Calculated properties

Task: estimate the PET-OMAD-S (machine-learned potential) result for Mg₄Pt₂GaSi (P6̄m2) (remark: without LO-TO splitting).
Answer: highest zone-center phonon 326 cm⁻¹

Q: What does r²SCAN give for V₂Ru (I4/mmm) (remark: without LO-TO splitting)?
A: The highest zone-center phonon is 368 cm⁻¹.

Task: estimate the r²SCAN result for PbPdPt₂O₆ (Cmmm) (remark: without LO-TO splitting).
Answer: highest zone-center phonon 652 cm⁻¹

Q: What does HSE give for ZnGa2S4 (P-42m) (remark: without LO-TO splitting)?
A: The highest zone-center phonon is 356 cm⁻¹.

Q: What does r2SCAN+D3(BJ) give for InGaSe₂ (P3m1) (at a pressure of 2 GPa) (remark: without LO-TO splitting)?
A: The highest zone-center phonon is 279 cm⁻¹.

Task: estimate the GGA-PBEsol result for Li₂TiN₂ (P3̄m1) (-1.2% [11̄00] uniaxial strain) (remark: without LO-TO splitting).
Answer: highest zone-center phonon 694 cm⁻¹

Q: What does HSE give for CaLa₂Ga₃ (P4/mmm) (remark: without LO-TO splitting)?
A: The highest zone-center phonon is 179 cm⁻¹.

Task: estimate the GGA-PBEsol result for MgPt₂Si (I4/mmm) (remark: without LO-TO splitting).
Answer: highest zone-center phonon 331 cm⁻¹

Q: What does LDA+SOC give for Li₂TlPO₄ (I4̄2m) (-0.5% [100] uniaxial strain) (remark: without LO-TO splitting)?
A: The highest zone-center phonon is 984 cm⁻¹.

Task: estimate the SOGGA result for HfZn3 (Pm-3m) (remark: without LO-TO splitting).
Answer: highest zone-center phonon 201 cm⁻¹

Q: What does PET-OMAD-S (machine-learned potential) give for CaAs₂ (P2₁/m) (remark: without LO-TO splitting)?
A: The highest zone-center phonon is 234 cm⁻¹.

Task: estimate the r²SCAN result for NaAgPo (P4/nmm) (remark: without LO-TO splitting).
Answer: highest zone-center phonon 133 cm⁻¹

Task: estimate the r2SCAN+D3(BJ) result for HfPtSSe₃ (P3m1) (at a pressure of 3 GPa) (remark: without LO-TO splitting).
Answer: highest zone-center phonon 313 cm⁻¹

Task: estimate the GGA-PBEsol result for Cd₂Zn₃Te₅ (I4̄m2) (+3.6% shear deformation between [100] and [001]) (remark: without LO-TO splitting).
Answer: highest zone-center phonon 190 cm⁻¹

Task: estimate the GGA-PBEsol result for CdSnSSe (P6̄m2) (remark: without LO-TO splitting).
Answer: highest zone-center phonon 220 cm⁻¹

Task: estimate the HSE result for Cu₂Ga₂Se₃Te (C2) (remark: without LO-TO splitting).
Answer: highest zone-center phonon 242 cm⁻¹